First-principles data

According to r2SCAN, an In atom (neighbours O at 2.06, 2.08, 2.12, 2.14 and 2.32 Å; nearest metal In at 3.24 Å; 4.77 Å from the defect) at an O vacancy (charge +1; the missing O was bonded to 2 Ga and 1 Zn; nearest metals Ga at 1.7 Å, Ga at 1.7 Å, Zn at 2.6 Å, Ga at 3.3 Å and Zn at 3.5 Å) in amorphous In-Ga-Zn-O (In:Ga:Zn = 1:3:2) (remark: a learned potential made the glass; this form is never the stable one in HSE06) has a N$_s$↑ − N$_s$↓ in the atom's PAW sphere of 0.002 electrons, a p-electron spin moment of the atom within its PAW sphere of 0.002 electrons and a d component of the site-projected spin magnetisation (PAW sphere) of 0.001 electrons.

At the r²SCAN+rVV10 level, a single Rh adatom on Si0.5Ge0.5(100)-(2×1), with one H on each dimer atom (including any reaction with the surface) (remark: this method missed its lab check; an atom lies within the surface; it reacts with the surface, and a lower structure may well be missing) shows an energy required to remove the adatom from the surface to vacuum as a free atom of 4.69 eV.

According to rev-vdW-DF2 on r²SCAN+rVV10 geometries, one O2 molecule on free-standing graphene with a six-atom hole (one ring) whose 6 rim atoms are replaced by N (remark: r2SCAN+rVV10 missed its lab check on the few such cases measured; partly strain, at r2SCAN+rVV10's lattice constant) has an E$_{TS}$ − E$_{sheet}$ − E$_{gas}$ for permeation of 0.138 eV and a permeation barrier from the physisorbed state of 0.276 eV.

At the binary-encounter-Bethe (BEB) theory on Hartree-Fock orbitals with an ωB97M-V threshold level, gaseous GeH3(iPr) (name: isopropylgermane) (remark: not checked against measurements) shows a maximum total electron-impact ionization cross section of 12.6 Å² and an E(σ$_{max}$) for electron-impact ionization of 69 eV.

At the a collision-limit estimate on PBE0-D3(BJ) level, the gas-phase reaction WCl2(OH)4 → WCl(OH)4 + Cl (remark: not checked against measurements) shows a maximum possible log10 k∞ at 200 °C, k∞ in s⁻¹ of -11.9, a maximum possible log10 k∞ at 300 °C, k∞ in s⁻¹ of -6.9 and a maximum possible log10 k∞ at 400 °C, k∞ in s⁻¹ of -3.4.

According to scalar-relativistic CCSD(T), an isolated system of one neutral magnesium atom and one neutral bromine atom (lowest electronic state found, relative to the separate atoms) (remark: not checked against measurements) has an interaction potential at an internuclear distance of 2 Å of -1.718 eV and an interaction potential at an internuclear distance of 2.2 Å of -2.533 eV.

At the transition-state theory on rev-vdW-DF2//r²SCAN+rVV10 level, MoO2Cl2 adsorbed on a full inhibitor layer of acetic acid (bound by AcOH → C2H3O2* + H*; 3.2 per nm²), less one molecule per cell, on bare C54-TiSi2(001) (1.57 nm² cell, gas at 10 Pa) (remark: not checked against measurements; its electronic state is in doubt; the slab has a lower form; with estimated vibrations) shows a log₁₀ of the equilibrium fractional surface coverage of the undissociated molecule at 400 °C, reactions excluded of 0.0.

According to r²SCAN+rVV10, layered hexagonal (held flat) Ga0.75Sc0.25N with Lu on 8.33% of the cation sites (stress-free, one quasi-random Ga32Sc12Lu4N48 cell) has a N effective coordination number of 4.1 and a mean bond length around N of 2.040 Å.

At the r2SCAN level, Rh on Ir's site at the coherent twin boundary on (111) in Ir [Fm-3m] (remark: this method missed its lab check) shows a change in fault energy per 1% of sites, estimated for a dilute random solid solution of -0.8 mJ/m².

According to r²SCAN+rVV10//rev-vdW-DF2, the elementary step cyclo[CH$_2$CH$_2$CHCHCH$_2$CHCHCH]* + O* -> cyclo[CCH$_2$CH$_2$CHCHCH$_2$CHCH]* + OH* on the Rh(211) surface (remark: not checked against measurements; the slab's lower magnetic state isn't used) has a surface reaction energy ΔE, each adsorbate in its own cell of -0.45 eV.

At the detailed balance with unit sticking on rev-vdW-DF2 level, HCHO on Co(0001) (remark: this method missed its lab check on binding energies) shows a log10(k$_d$/s⁻¹) for desorption at 200 °C of 5.7, a log10(k$_d$/s⁻¹) for desorption at 300 °C of 7.7 and a log10(k$_d$/s⁻¹) for desorption at 400 °C of 9.0.

According to optB88-vdW//rev-vdW-DF2, the reaction cyclo[C(CH2CH3)CH2CH2CHCH]* → EtCpH* + H* on Si-terminated CoSi2(111) (EtCpH: 1-ethylcyclopentadiene) (remark: not checked against measurements) has a surface reaction energy ΔE, each adsorbate in its own cell of 0.35 eV.

At the r2SCAN level, the O–O complex (O$_{i}$–O$_{i}$) in C-type yttrium sesquioxide (charge -2) (remark: such values missed their lab check, which had only other elements) shows an Y 3d binding energy shift relative to defect-free bulk in the initial-state approximation (single atom 0.8 Å from the defect centre) of -0.91 eV, an Y 3d binding energy shift relative to defect-free bulk in the initial-state approximation (single atom 3.4 Å from the defect centre) of -0.37 eV, an Y 3d binding energy shift relative to defect-free bulk in the initial-state approximation (single atom 3.5 Å from the defect centre) of -0.16 eV, an Y 3d binding energy shift relative to defect-free bulk in the initial-state approximation (single atom 3.7 Å from the defect centre) of -0.59 eV, an Y 3d binding energy shift relative to defect-free bulk in the initial-state approximation (single atom 3.8 Å from the defect centre) of -0.68 eV and an Y 3d binding energy shift relative to defect-free bulk in the initial-state approximation (single atom 4.1 Å from the defect centre) of -0.62 eV.

According to HSE06, an O vacancy near the interface of SiO$_2$ on 4H-SiC, polar (0001)/(000-1) faces (0.9 Å into the amorphous SiO2 from interface 1, the Si face, (0001), of 4H-SiC against SiO2, at a site bonded to 2 Si) (remark: one site in one model) has an integrated spin density in charge state 0 of 0.00 Bohr magnetons and a shortest Si–Si internuclear distance across the vacancy with defect charge q = 0 of 2.61 Å.

At the r²SCAN with spin–orbit coupling + Boltzmann transport with a constant mean free path level, orthorhombic YZn$_3$ [No. 62] (r2SCAN structure, axes b < a < c) (remark: the same calculation in r2SCAN missed its lab check) shows an apparent Hall density at T = 295 K based on the magnitude of the average R$_H$ of 1.89 ×10²² cm⁻³ and a Hall mobility μ$_H$ at 295 K per nanometer of mean free path of 1.88 cm²/Vs.

According to DD-RSH-CAM, Ge at the Hf position in monoclinic ordered Hf$_{0.5}$Zr$_{0.5}$O$_2$ [No. 4] (an ordered alloy) (remark: the carriers may be the host's own; a charge may not be stable) has a highest stable charge state of 2 e.

At the HSE06 on r²SCAN+rVV10 geometries level, yttrium-doped GaN, hexagonal BN-like polymorph with planarity enforced, 16.7% cation-site doping (clamped to the wurtzite phase's (0001) plane at +1% biaxial strain, one quasi-random Ga40Y8N48 cell) (remark: not checked against measurements) shows a ΔE vs. wurtzite film of 404.7 meV per formula unit.

At the r²SCAN+rVV10 level, the reaction Zn* + F* + Sn(acac)2(g) → Zn(acac)* + SnF(acac)(g) at a top Zn atom (originally bonded to 5 F) on (110) facet of ZnF$_2$ (1.65 nm² cell) (remark: not checked against measurements) shows a reaction energy of the ligand's uptake of -0.67 eV.

According to r²SCAN+rVV10, an N dangling bond (backed by three Ga) near the interface of Al$_2$O$_3$ on GaN(0001) (1.1 Å into the GaN from interface 2, the N face, (000-1), of GaN against Al2O3, total charge 0, reaction: among the atoms of N• + H2, a step that breaks N-H and forms N-H) (remark: one path at one site in one model; a more direct path may be much lower; not checked against measurements) has an E$_{TS}$ − E(DB⁰) − E(H$_2$, gas) of 0.68 eV.

According to PBEsol, amorphous-phase Ir$_{80}$Si$_{20}$ (melt-quenched) (remark: a learned potential made the glass) has a minimum Si–Si nearest-neighbour separation of 2.60 Å, a shortest Si–Ir distance of 2.28 Å and a minimum Ir–Ir nearest-neighbour separation of 2.53 Å.

At the r2SCAN level, Ta at the Si position in 4H-carborundum (4H polytype, charge +1, on the Si site with 4 C at 1.88 to 1.89 Å) (remark: such values missed their lab check) shows an initial-state ΔE$_B$(C 1s) w.r.t. perfect crystal (avg. of 3 atoms at r = 2.0 Å from defect center, lower-valued of 2 site types at this r) of 0.44 eV, an initial-state ΔE$_B$(C 1s) w.r.t. perfect crystal (one atom at r = 2.0 Å from defect center, higher-valued of 2 site types at this r) of 0.49 eV and a C 1s binding energy shift relative to defect-free bulk in the initial-state approximation (single atom 3.1 Å from the defect centre) of 0.68 eV.

At the HSE06 on r²SCAN geometries level, a Ga atom (bonded to 4 O at 1.79 to 1.89 Å) in amorphous In-Ga-Zn-O (In:Ga:Zn = 4:2:3) (defect-free, quenched sample 6) (remark: such values missed their lab check; a learned potential made the glass) shows a ⁷¹Ga quadrupole coupling constant (C_Q) of 17.0 MHz.

At the optB88-vdW//rev-vdW-DF2 level, the dissociation of adsorbed CH$_3$C(O)CC(CH$_3$)O into adsorbed CH$_3$CCC(CH$_3$)O and O on the Al/Ni-terminated NiAl(110) surface (remark: not checked against measurements) shows a surface reaction energy ΔE, each adsorbate in its own cell of -0.27 eV.

At the PBEsol level, a 2-atom tantalum nucleus on the clean GaN(10$\bar{1}$0) surface (lowest form found, unreacted with the surface) (remark: the same calculation in r2SCAN+rVV10 missed its lab check; rests on an intact structure that is metastable against reacting with the surface) shows an energy released per atom when isolated adatoms aggregate into the cluster (positive if exothermic) of -0.22 eV, an energy required to detach a single atom from the cluster onto the bare surface as an isolated adatom of -0.44 eV, a per-atom energy with the bulk metal as zero of 2.62 eV and an average energy per atom needed to remove all atoms of the cluster from the surface to vacuum as free atoms of 6.32 eV.